DFT results

According to LDA, the (110) Mo$_{2}$Co$_{2}$Ni surface (space group I4/mmm) (5.5-Å-thick slab) has a magnetization M of 0.56 μB per atom. According to PBE, WTiN2 (space group P-3m1) has an average DOS within approximately ±0.2 eV of the Fermi level of 0.223 states/eV per atom.